First-principles data

| Formula | Symmetry | Case | Functional | Remark | Result |
|---|---|---|---|---|---|
| step in which adsorbed CCHCHC and adsorbed O react to give adsorbed CCHCC and adsorbed OH on Rh(211) | - | - | r²SCAN+rVV10//rev-vdW-DF2 | the same calculation in rev-vdW-DF2 missed its lab check; the barrier may be too low, as DFT didn't follow the whole path; the slab's lower magnetic state isn't used | activation barrier from the separately adsorbed reactants 1.67 eV |
| *MoO2(C2H5)Br → *MoO2(C2H4)Br + *H over Mo(110) | - | - | r²SCAN+rVV10//rev-vdW-DF2 | the same calculation in rev-vdW-DF2 missed its lab check | activation barrier from the adsorbed reactant 0.61 eV |
| reaction Cu(iPr-amd)* → Cu(CH3CH(CH2)NC(CH3)NCH(CH3)CH3)* + H* on Al-terminated θ-CuAl2(001) precovered with 21.9 Cu per nm² | - | 1.83 nm² cell, iPr-amd: N,N'-diisopropylacetamidinate | harmonic transition-state theory on RPBE//rev-vdW-DF2 | the surface itself rearranges; the layer rearranges into a lower form than its reference; counts from the reactant's rearranged layer; the top may be too high, as its layer is in a higher form than the reactant's; the layer is metastable; may be too fast, as any rise to the separated fragments isn't counted | log10 of the forward rate constant in s⁻¹ (200 °C) -4.0; log10 of the forward rate constant in s⁻¹ (300 °C) -1.2; log10 of the forward rate constant in s⁻¹ (400 °C) 0.8 |
| t-ZrO2 (space group P42/nmc) co-doped with 6.25% Gd and 3.12% Ge on cation sites plus 1.56% compensating V_O per O site | - | 0 GPa, Zr29Gd2GeO63 quasirandom supercell, single configuration | r²SCAN+rVV10 | this method missed its lab check | mean static permittivity (at fixed strain) 34.6; lowest principal static permittivity (at fixed strain) 21.7; middle principal static permittivity (at fixed strain) 38.9; highest principal static permittivity (at fixed strain) 43.1 |
| gas-phase dissociative electron attachment e⁻ + Se(vinyl)Cl → Se(vinyl) + Cl⁻ | - | - | ωB97M-V//ωB97X-D3(BJ) | not checked against measurements | thermochemical threshold energy at 0 K -1.06 eV |
| C_Si defect near the polar-face SiO2/4H-SiC interface | - | 0.8 Å into the 4H-SiC from interface 1, the Si face, (0001), of 4H-SiC against SiO2, at a site bonded to 3 C + 1 O, Fermi level at the VBM of 4H-SiC, against graphite and Si | DFT (r2SCAN) | one site in one model; not checked against measurements | formation energy (charge 0) 4.91 eV; formation energy (charge -1) 7.28 eV |
| aluminium nitride (AlN) | - | V_Al–Ga_Al complex, in the lowest-lying minimum on its diffusion path | hybrid DFT (HSE06) | a rival form or path lies close; not checked against measurements | lowest principal value of the elastic dipole (positive if it expands the crystal) (charge -3, Fermi level at the valence band top) -9.4 eV; middle principal value of the elastic dipole (positive if it expands the crystal) (charge -3, Fermi level at the valence band top) 25.1 eV; highest principal value of the elastic dipole (positive if it expands the crystal) (charge -3, Fermi level at the valence band top) 25.1 eV |
| orthorhombic ordered Hf0.5Zr0.5O2 | Cmmm | Ta_Zr defect, best-case growth conditions for incorporation, μ_Ta = -0.09 eV and μ_Zr = -2.66 eV with the elemental standard states as zero | r²SCAN with HSE06 band edges | the host itself is unstable; the chemical potentials are unsure; not checked against measurements | formation energy with Fermi level at valence band top (charge +1) -4.08 eV; formation energy with Fermi level at valence band top (charge 0) 0.36 eV; formation energy with Fermi level in mid gap -1.43 eV |
| gaseous RuI(CO) | - | name: carbonyliodoruthenium | r²SCAN-D4//ωB97X-D3(BJ) | a ground state's spin is unsure | electronic energy of the doublet relative to the quartet 0.01 eV |
| Σ5 (310)[001] symmetric tilt coincidence-site-lattice boundary in CsCl-type NiAl with Cu occupying the Ni site | - | 1 solute atom per 0.78 nm² | DFT-PBEsol | not checked against measurements | Rice-Wang change in the work of separation per solute atom (negative if embrittling) (solute left where the cleavage finds it) -0.49 eV |
| monoclinic (P21/c) ZrO2 with Ge on 25% of the cation sites | - | stress-free, one quasi-random Zr24Ge8O64 cell | hybrid DFT (HSE06) | not checked against measurements; the monoclinic phase is strongly distorted | computed band gap (counting any defect levels) 5.1 eV |
| complexation equilibrium [InF(H2O)5]²⁺ + F⁻ ⇌ [InF2(H2O)4]⁺ + H2O in water | - | - | DLPNO-CCSD(T)/CBS//B3LYP-D4 plus ωB97M-V/SMD solvation with no outer waters | the same calculation in ωB97M-V/SMD missed its lab check; the method's mean absolute error on like measurements is 9.5 log units; a structure keeps a stray imaginary mode | log10 of the binding constant at 25 °C 20.1 |
| clean Co(0001) surface | - | C atom (bonded to H and 2 C, and to Co of the surface; C-C 1.43 to 1.44 Å, C-surface Co 2.39 Å) of intact adsorbed aniline, surface coverage 1.19 nm⁻² | RPBE ΔSCF on r²SCAN+rVV10 geometries | its lab check passed, but had no case like this | core-level C 1s binding energy (from the Fermi level, calibrated to one measured line) 284.75 eV |
| SiF2N(CH3)2(ads) → SiFN(CH3)2(ads) + F(ads) on Si-terminated tetragonal WSi2(112) | - | - | harmonic transition-state theory on RPBE//rev-vdW-DF2 | a lower minimum than the products' lies just after the saddle | log10 of the backward rate constant in s⁻¹ (300 °C, per site at unit coverages) 8.8 |
| germanium (Ge) | Fd-3m | ordered B-for-Ge substitution (1 per 16 Ge sites), electrically neutral F-43m cell of Ge15B, tensile test along [111], fully relaxed apart from the imposed strain | DFT (r2SCAN) | - | transverse strain (perpendicular to the load and to [1-10], at 1% tensile strain) -0.2 %; transverse strain (perpendicular to the load and to [1-10], at 2.5% tensile strain) -0.4 %; transverse strain (perpendicular to the load and to [1-10], at 5% tensile strain) -0.8 %; transverse strain (perpendicular to the load and to [1-10], at 7.5% tensile strain) -1.0 %; transverse strain (perpendicular to the load and to [1-10], at 10% tensile strain) -1.3 %; transverse strain (perpendicular to the load and to [1-10], at 12.5% tensile strain) -1.5 % |
| reaction Ru(Me-amd)2* + O* → Ru(CH3NC(CH3)NCH2)(Me-amd)* + OH* on Ru(10-11) | - | Me-amd: N,N'-dimethylacetamidinate | optB88-vdW//rev-vdW-DF2 | the same calculation in rev-vdW-DF2 missed its lab check | activation barrier from the separately adsorbed reactants 1.25 eV |
| amorphous In-Ga-Zn oxide (In:Ga:Zn = 4:2:3) | - | O atom (neighbours In at 2.06 Å (which has 5 O), Zn at 2.07 Å (4 O), In at 2.13 Å (5 O), In at 2.30 Å (6 O); 2.76 Å from the defect) at interstitial H (charge -1; as H on metal; nearest metals Zn at 1.7 Å, Zn at 1.8 Å, In at 2.4 Å, In at 3.2 Å and Ga at 3.2 Å) | r²SCAN ΔSCF | not checked against measurements; a learned potential made the glass; usually not the lowest form at this charge; includes a lasting rearrangement of the glass; without the cell's charged background, about 0.2 eV higher per unit of positive charge | core-level O 1s binding-energy shift (relative to its element's mean in the defect-free film) -0.38 eV |
| 6-layer MoS2 with AbA BcB AbA BcB AbA BcB stacking | - | registry given bottom first, anions in caps | r²SCAN+rVV10 | not checked against measurements | share of the conduction band minimum on layer 5 from the bottom 50 %; share of the conduction band minimum on layer 6 from the bottom 0.00 % |
| interstitial O in amorphous In-Zn oxide (In:Zn = 1:3) | - | at a site where it rests at charge 0 as a peroxide ion, with O bonded to Zn at 1.99 Å, In at 2.20 Å, In at 2.52 Å, and O bonded to Zn at 1.95 Å, In at 2.14 Å | DD-PBE0 | a learned potential made the glass; not checked against measurements, and a related check on crystals missed; one site in one model | transition level below conduction band (0/-2) 0.72 eV; transition level above valence band (0/-2) 2.13 eV |
| the aqueous equilibrium [CoCl(H2O)5]²⁺ + Cl⁻ ⇌ [CoCl2(H2O)4]⁺ + H2O | - | - | ωB97M-V/C-PCM//B3LYP-D4 with no outer waters | the same calculation in ωB97M-V/SMD missed its lab check; a closed shell was kept, though an open one is lower | log10 of the binding constant at 25 °C 11.2 |
| 4H-carborundum | P63mc | Sn_Si defect, 4H polytype, Si(h) site, q = 0, defect concentration 1×10²⁰ cm⁻³ | HSE06 (partly with r²SCAN force constants) + T-matrix and Boltzmann transport | the same calculation in r2SCAN missed its lab check; from a small supercell, whose images affect the defect strongly | mean phonon-defect scattering rate from the mass change alone (2 THz) 0.96 ns⁻¹; mean phonon-defect scattering rate from the mass change alone (3 THz) 7.5 ns⁻¹; mean phonon-defect scattering rate from the mass change alone (4 THz) 52 ns⁻¹; mean phonon-defect scattering rate from the mass change alone (6 THz) 330 ns⁻¹; mean phonon-defect scattering rate from the mass change alone (8 THz) 79 ns⁻¹; mean phonon-defect scattering rate from the mass change alone (12 THz) 66 ns⁻¹ |
| t-ZrO2 (space group P42/nmc) co-doped with 3.12% Y and 3.12% Sc on cation sites plus 1.56% compensating V_O per O site | - | 0 GPa, Zr30YScO63 quasirandom supercell, single configuration | r²SCAN+rVV10 | - | density 5.997 g/cm³; effective polar phonon frequency 219 cm-1 |
| bare Cu(111) versus amorphous SiO2 with 4.1 OH per nm² | - | initial uptake of (cyclopentadienyl)tris(dimethylamido)hafnium after the inhibitor pivalic acid (100 Pa; a full layer wherever it stays), precursor at 10 Pa | transition-state theory on rev-vdW-DF2//r²SCAN+rVV10 (no better than guessing on published processes) | this method missed its lab check on sticking probabilities; first steps on ideal surfaces, not a film's selectivity; one patch of a glass that a learned potential made; the slab has a lower form; this approach missed its lab check on selectivity; uptake on Cu(111) is rough; uptake on SiO2 may be too low | log10 of the uptake rate on Cu(111) over that on SiO2 (150 °C) 0.2 |
| polar o-Hf0.5Zr0.5O2 with 18.8% of the cations replaced by Tm and 4.69% of the O sites left vacant as compensation | - | 0 GPa, Hf13Zr13Tm6O61 quasirandom supercell, single configuration | DFT (LDA) | not checked against measurements; the polar phase is strongly distorted | Hill bulk modulus 222 GPa; Hill shear modulus 87 GPa |
| gaseous GaCl(NEtMe) | - | name: chloro(ethylmethylamido)gallium | ωB97X-D3(BJ) | - | Hirshfeld charge on the Ga atom 0.37 e; Hirshfeld charge on the Cl atom -0.25 e; Hirshfeld charge on the ethylmethylamido ligand -0.12 e; Hirshfeld spin population on the Ga atom 0.72; Hirshfeld spin population on the Cl atom 0.13; Hirshfeld spin population on the ethylmethylamido ligand 0.15 |
| single Cr atom on free-standing ML 1H-MoS2 with one empty S column | - | adatom binding site, substrate supercell of 79 atoms | HSE06+rVV10 on r²SCAN+rVV10 geometries | - | highest filled level relative to the vacuum (on the atom's side) -5.59 eV; lowest empty level relative to the vacuum (on the atom's side) -4.39 eV |
| substrate-free ZrO2 film 8 cation layers thick, cut parallel to the (110) plane of the tetragonal P42/nmc crystal | - | orientation given for a 3.6 × 3.6 × 5.2 Å bulk cell, top and bottom each with 2 × (O exchanged for 2 F) per 26 Å² | one-shot HSE06 on r²SCAN+rVV10 orbitals and geometries | this method missed its lab check; it may have no barrier to the lower form; only metastable; the k-mesh can miss a band edge | ionisation energy (from the bulk band edge, mean of both faces) 8.93 eV |
| isolated Fe⁰–Sr⁰ atom pair | - | collision: head-on, energy: CM frame, electronic state: lowest found | scalar-relativistic ωB97M-V | not checked against measurements | distance of closest approach (at 1 eV) 2.246 Å; distance of closest approach (at 3 eV) 1.856 Å; distance of closest approach (at 10 eV) 1.516 Å; distance of closest approach (at 30 eV) 1.267 Å; distance of closest approach (at 100 eV) 1.011 Å; distance of closest approach (at 300 eV) 0.801 Å |
| gas-phase reaction Ru(iPr-amd)2(CO)2 → Ru(iPr-amd)2(CO) + CO | - | iPr-amd: N,N'-diisopropylacetamidinato | PBE0-D3(BJ) | this method missed its lab check | bond dissociation enthalpy at 298 K 208.9 kJ/mol; reaction entropy at 298 K and 1 bar 179 J/(mol K) |
| dimerized Si(100)-(2×1) slab bearing one NH2 per dimer along one side of the row and one H per dimer along the other | - | reaction Si-H* + SiMe3(NMe2) → Si-SiMe3* + HNMe2 (SiMe3(NMe2) = (dimethylamino)trimethylsilane), lateral cell area 1.18 nm², under 10 Pa of gas | transition-state theory on ωB97M-V//r²SCAN+rVV10 | r2SCAN+rVV10 missed its lab check on sticking probabilities; a higher saddle may lie on the way; the saddle covers only part of the step; with estimated vibrations | log10 of the rate constant of the reaction from the adsorbed state in s⁻¹ (250 °C) -5.5 |
| reaction of NH2OH, via its O atom, with the SiO2 cluster model Si(OSiH3)3-OH that breaks the Si–O bond in aqueous solution | - | 1 M etchant, 3 more waters treated explicitly, associative channel | PBE0-D3(BJ)/SMD//B3LYP-D4 | this method missed its lab check; in ωB97M-V/SMD it lies below a neighboring minimum, so is no barrier from that side | Gibbs energy of the second transition state relative to the separated reactants (H transfer, 25 °C) 67.8 kJ/mol |
| gaseous CH3CHFCH3 | - | name: 2-fluoropropane | binary-encounter-Bethe (BEB) theory on Hartree-Fock orbitals with an ωB97M-V threshold | not checked against measurements; its ionization threshold is unsure | electron energy at the peak of the ionization cross section 87 eV |